formula, system, method, remark, "energy gain on capture of a free H atom (positive if bound), Fermi level at the a-In₃GaZn₂O₈ valence band maximum [eV]", "energy required to remove the H atom to a free atom, with the Fermi level at midgap of amorphous In₃GaZn₂O₈ [eV]", detachment energy of hydrogen as a free atom when the Fermi level lies at the conduction band edge of amorphous In₃GaZn₂O₈ [eV]
V_O with added H near the a-Al₂O₃/a-In₃GaZn₂O₈ interface, "within non-crystalline Al₂O₃, 1.3 Å from interface no. 1", HISS, one site in one model; a nearby site is lower; a lower state of another sort isn't counted; a lower structure may be missing; the passivant doesn't stay bonded at the defect; includes a wider rearrangement of the stack; its depth differs with its charge; not checked against measurements, 6.86, 5.27, 3.68